DFT results

1. C₁₄H₉LaN₂O₁₀ [P1̄]: r2SCAN+rVV10 energy of formation -0.81 eV/atom
2. Hf₃FeAl₁₂ [P4/mmm]: r²SCAN energy of formation -0.32 eV/atom
3. Y2Ni3Al9 [Cmcm]: r²SCAN energy of formation -0.59 eV/atom
4. C₁₈H₁₆BrS₈ [P1̄]: r2SCAN+rVV10 energy of formation 0.06 eV/atom
5. Y₆PtS₄ [Cmcm]: r²SCAN energy of formation -1.94 eV/atom
6. Tl₂GeTe₃ [Pnma]: r2SCAN+rVV10 energy of formation -0.25 eV/atom
7. La₂Pt₆BSb [Cm]: r²SCAN energy of formation -0.91 eV/atom
8. Sc₃Pt₂Au₃ [P6̄2m]: r²SCAN energy of formation -1.02 eV/atom
9. AgPb₂Cl₅ [C2/c]: r2SCAN+rVV10 energy of formation -1.26 eV/atom
10. V3MnGa2C2 [P3m1]: r²SCAN energy of formation -0.48 eV/atom
11. ScTe₅ [Cm]: r2SCAN+rVV10 energy of formation -0.50 eV/atom
12. Ir₂PdZn₉ [P4/mmm]: r²SCAN energy of formation -0.28 eV/atom
13. Na₃RhTi₂S₆ [C2/m]: r²SCAN energy of formation -1.35 eV/atom
14. TaRhCu₄ [F4̄3m]: r²SCAN energy of formation -0.15 eV/atom
15. ScIr₃ [I4/mmm]: r²SCAN energy of formation -0.63 eV/atom
16. La₁₁Ag₄Al₉ [Cmmm]: r²SCAN energy of formation -0.35 eV/atom
17. Ba₃Pa₂O₅N₂ [I4/mmm]: r²SCAN energy of formation -2.89 eV/atom
18. V₂ZnAl [P4/mmm]: r²SCAN energy of formation -0.27 eV/atom
19. C₆H₁₀O₃ [P1̄]: r2SCAN+rVV10 energy of formation -0.44 eV/atom
20. Ru₅GaAl₆ [Immm]: r²SCAN energy of formation -0.70 eV/atom
21. Mn₃As₇ [Im3̄m]: r²SCAN energy of formation 0.01 eV/atom
22. ZnIn₆Sn₂ [C2/m]: r²SCAN energy of formation 0.08 eV/atom
23. TiPdAs [P6̄2m]: r²SCAN energy of formation -0.79 eV/atom
24. CuMgSi₄O₁₀ [P4/ncc]: r2SCAN+U energy of formation -2.79 eV/atom
25. BiU₃N₄ [P4/mmm]: r²SCAN energy of formation -1.50 eV/atom
26. ZnSbN [Cm]: r2SCAN+rVV10 energy of formation 0.05 eV/atom
27. Mg₂AgAl [Cmcm]: r²SCAN energy of formation -0.12 eV/atom
28. InGaRhS4 [Imma]: r²SCAN energy of formation -0.66 eV/atom
29. Ca₂Fe₃O₈ [P1̄]: r2SCAN+U energy of formation -1.98 eV/atom
30. Ca₅AgIn₄ [P4/mmm]: r²SCAN energy of formation -0.52 eV/atom
31. Cs3IrF6 [C2/m]: r²SCAN energy of formation -2.50 eV/atom
32. Co2Ni5Cu2 [C2/m]: r²SCAN energy of formation 0.04 eV/atom